Simulation summary

KCu₂(SO₄)₂(OH)₂ [No. 12] was studied in r2SCAN, where its modulus of rigidity equals 22.3 GPa, its tensile modulus equals 56.1 GPa, its Poisson's ratio σ equals 0.26, its theoretical density equals 3.36 g/cc, its bulk modulus B equals 36.4 GPa and its universal anisotropy index A^U equals 0.72.
Within r2SCAN, FeCoRuGe [F-43m] is found to have a modulus of rigidity of 81.8 GPa, a tensile modulus of 219 GPa, a Poisson's ratio σ of 0.34, a theoretical density of 9.57 g/cc, a bulk modulus B of 224 GPa and a universal anisotropy index A^U of 1.1.
ZrNb₄Mo₅ [No. 123] was studied in r2SCAN, where its modulus of rigidity equals 60.4 GPa, its tensile modulus equals 165 GPa, its Poisson's ratio σ equals 0.37, its theoretical density equals 9.20 g/cc, its bulk modulus B equals 205 GPa and its universal anisotropy index A^U equals 1.1.
CuScOTe [P4/nmm] was studied in r2SCAN, where its modulus of rigidity equals 35.4 GPa, its tensile modulus equals 93.7 GPa, its Poisson's ratio σ equals 0.33, its theoretical density equals 6.22 g/cc, its bulk modulus B equals 88.6 GPa and its universal anisotropy index A^U equals 1.5.
Within r2SCAN, MnPt12In3 [P4/mmm] is found to have a modulus of rigidity of 66.6 GPa, a tensile modulus of 181 GPa, a Poisson's ratio σ of 0.36, a theoretical density of 17.9 g/cc, a bulk modulus B of 220 GPa and a universal anisotropy index A^U of 0.39.
NpSi [Cmcm] was studied in r2SCAN, where its modulus of rigidity equals 51.4 GPa, its tensile modulus equals 125 GPa, its Poisson's ratio σ equals 0.21, its theoretical density equals 9.80 g/cc, its bulk modulus B equals 71.8 GPa and its universal anisotropy index A^U equals 0.57.
Within r²SCAN+rVV10, GaPSe2S2 [C2] is found to have a modulus of rigidity of 18.3 GPa, a tensile modulus of 45.1 GPa, a Poisson's ratio σ of 0.23, a theoretical density of 3.73 g/cc, a bulk modulus B of 26.2 GPa and a universal anisotropy index A^U of 2.6.
Eu₃Ni₁₃B₂ [No. 191] was studied in r2SCAN, where its modulus of rigidity equals 70.0 GPa, its tensile modulus equals 181 GPa, its Poisson's ratio σ equals 0.29, its theoretical density equals 8.85 g/cc, its bulk modulus B equals 145 GPa and its universal anisotropy index A^U equals 0.05.
Y₂Rh₂Zn₃ [No. 12] was studied in r2SCAN, where its modulus of rigidity equals 37.8 GPa, its tensile modulus equals 101 GPa, its Poisson's ratio σ equals 0.33, its theoretical density equals 7.53 g/cc, its bulk modulus B equals 98.3 GPa and its universal anisotropy index A^U equals 1.4.
BaPdO(AsO₄) [No. 15] was studied in r2SCAN, where its modulus of rigidity equals 24.3 GPa, its tensile modulus equals 65.1 GPa, its Poisson's ratio σ equals 0.34, its theoretical density equals 5.37 g/cc, its bulk modulus B equals 57.0 GPa and its universal anisotropy index A^U equals 5.8.
Experiment gives Na2GeSe3 (monoclinic, second modification) a density of 3.72 g/cm³ (X-ray density). Within r²SCAN+rVV10, Na₂GeSe₃ [No. 14] is found to have a modulus of rigidity of 10.2 GPa, a tensile modulus of 26.1 GPa, a Poisson's ratio σ of 0.28, a theoretical density of 3.80 g/cc, a bulk modulus B of 19.5 GPa and a universal anisotropy index A^U of 0.99.
Within r2SCAN, ScPt₄Zn₃ [No. 139] is found to have a modulus of rigidity of 73.3 GPa, a tensile modulus of 194 GPa, a Poisson's ratio σ of 0.33, a theoretical density of 14.3 g/cc, a bulk modulus B of 185 GPa and a universal anisotropy index A^U of 0.58.
Ba4Sn2Bi5 [P2/m] was studied in r²SCAN+rVV10, where its modulus of rigidity equals 17.3 GPa, its tensile modulus equals 44.9 GPa, its Poisson's ratio σ equals 0.29, its theoretical density equals 7.37 g/cc, its bulk modulus B equals 36.2 GPa and its universal anisotropy index A^U equals 0.44.
Sr₂CuAu₆Al [No. 12] was studied in r2SCAN, where its modulus of rigidity equals 22.9 GPa, its tensile modulus equals 62.2 GPa, its Poisson's ratio σ equals 0.36, its theoretical density equals 10.6 g/cc, its bulk modulus B equals 73.1 GPa and its universal anisotropy index A^U equals 1.3.
Sc₃Pd₄Ag [No. 166] was studied in r2SCAN, where its modulus of rigidity equals 24.7 GPa, its tensile modulus equals 69.5 GPa, its Poisson's ratio σ equals 0.41, its theoretical density equals 8.05 g/cc, its bulk modulus B equals 124 GPa and its universal anisotropy index A^U equals 5.5.
Within r2SCAN, CaCu₃P₂ [No. 12] is found to have a modulus of rigidity of 52.5 GPa, a tensile modulus of 134 GPa, a Poisson's ratio σ of 0.28, a theoretical density of 5.40 g/cc, a bulk modulus B of 100 GPa and a universal anisotropy index A^U of 0.20.
Tb4IrIn [F-43m] was studied in r2SCAN, where its modulus of rigidity equals 32.1 GPa, its tensile modulus equals 83.5 GPa, its Poisson's ratio σ equals 0.30, its theoretical density equals 9.82 g/cc, its bulk modulus B equals 69.2 GPa and its universal anisotropy index A^U equals 0.02.
cubic perovskite AgZnF₃ was studied in r2SCAN, where its modulus of rigidity equals 30.7 GPa, its tensile modulus equals 83.5 GPa, its Poisson's ratio σ equals 0.36, its theoretical density equals 6.04 g/cc, its bulk modulus B equals 98.6 GPa and its universal anisotropy index A^U equals 0.56.
Within r²SCAN+U, Sr₃Hf₂VO₉ [No. 12] is found to have a modulus of rigidity of 102 GPa, a tensile modulus of 255 GPa, a Poisson's ratio σ of 0.25, a theoretical density of 6.90 g/cc, a bulk modulus B of 172 GPa and a universal anisotropy index A^U of 0.14.
Within r2SCAN, CaBi₂RuO₈ [No. 10] is found to have a modulus of rigidity of 64.1 GPa, a tensile modulus of 166 GPa, a Poisson's ratio σ of 0.29, a theoretical density of 7.09 g/cc, a bulk modulus B of 132 GPa and a universal anisotropy index A^U of 1.9.
Within r²SCAN+rVV10, Sr₃Sc₂Bi₄ [No. 12] is found to have a modulus of rigidity of 14.6 GPa, a tensile modulus of 37.4 GPa, a Poisson's ratio σ of 0.28, a theoretical density of 6.25 g/cc, a bulk modulus B of 27.5 GPa and a universal anisotropy index A^U of 0.57.
Ba2Ho(BO3)2Cl [P21/m] was studied in r2SCAN, where its modulus of rigidity equals 33.4 GPa, its tensile modulus equals 87.6 GPa, its Poisson's ratio σ equals 0.31, its theoretical density equals 5.17 g/cc, its bulk modulus B equals 72.3 GPa and its universal anisotropy index A^U equals 1.8.
Within r²SCAN+rVV10, Ca₂AuAs [No. 38] is found to have a modulus of rigidity of 28.1 GPa, a tensile modulus of 72.5 GPa, a Poisson's ratio σ of 0.29, a theoretical density of 6.00 g/cc, a bulk modulus B of 57.3 GPa and a universal anisotropy index A^U of 1.1.
As measured, Zr3Al2 (P42/mnm) has a density of 5.34 g/cm³ (X-ray density). Within r2SCAN, Zr3Al2 [P4/mbm] is found to have a modulus of rigidity of 73.0 GPa, a tensile modulus of 180 GPa, a Poisson's ratio σ of 0.23, a theoretical density of 5.30 g/cc, a bulk modulus B of 111 GPa and a universal anisotropy index A^U of 0.58.